Simulation summary

Task: estimate the r²SCAN result for the point defect Mn_Si in Ir2Si in #62 (substituted fraction x = 1/8).
Answer: substitution energy 1.02 eV

Q: What does r2SCAN+SOC give for the point defect Ag_Ga^{×} (site 1 of 3) in Sr3Ag2Ga7 in #12 (36-atom simulation cell)?
A: The density of states within about 0.4 eV of the Fermi energy is 0.380 states/eV per atom.

Task: estimate the HSE12s result for a (110) slab of Mg4MnPd5 in #123 (8.5 Å thick) (remark: not the ground state).
Answer: net magnetization 0.49 μ_B/atom

Task: estimate the HSE result for a (110) slab of TaCu5 in #123 (7.7 Å thick).
Answer: work function 4.39 eV

Task: estimate the OFR2 result for the point defect As_Nb^{×} (site 2 of 5) in ordered NbAs0.125P0.875 in #35 (32-atom cell, chemical potentials of the pure elements) (remark: doubtful: it includes the strain energy of another functional's geometry).
Answer: formation energy E_f 4.49 eV

Task: estimate the r²SCAN result for a (010) slab of TaMoN in #8 (5.9 Å thick) (remark: doubtful: the cells may differ in a second way, such as a distortion that only some of them made, so their differences needn't come from the stated change).
Answer: film thickness (nucleus to nucleus) 4.897 Å and closest atom–atom distance 1.894 Å

Task: estimate the PET-OMat-S (machine-learned potential) result for the point defect v_Mo^{×} in MoPtPdNi in #99 (32-atom cell, chemical potentials of the pure elements).
Answer: formation energy E_f 2.17 eV

Q: What does r²SCAN give for Hf3Ir3Co3Al2In in #44?
A: The net magnetization is 0.25 μ_B/atom.

Task: estimate the GGA-PBEsol result for the point defect H_i^{×} in LiCa4B3N6 in #229 (28-atom simulation cell).
Answer: total magnetic moment per cell 0.983 μB and largest local magnetic moment (spin contribution) 0.130 μB

Q: What does r²SCAN give for a (100) slab of Ca2MgS3 in #71 (11.6 Å thick)?
A: The surface energy γ is 1.02 J m-2.

Q: What does r²SCAN give for the (010) surface of Ti2VSi3 in Amm2 (5.6 Å film)?
A: The work function is 4.56 eV.

Q: What does HSE give for RhAsS in #198?
A: The strong-absorption onset (α = 10 μm⁻¹) is 2.518 eV, the reflectance at 589 nm is 38.69 %, the n at 589 nm is 4.291, the 589 nm extinction coefficient is 0.001, the n at 193 nm is 2.148 and the 193 nm extinction coefficient is 2.169.